Simulation summary

Formula	Case	Method	Remark	r_min at 1000 eV [angstrom]	r_min at 3000 eV [angstrom]
an isolated pair of neutral N and S atoms	lowest electronic state found, head-on collision, by centre-of-mass energy	scalar-relativistic MP2	not checked against measurements	0.3174	0.1874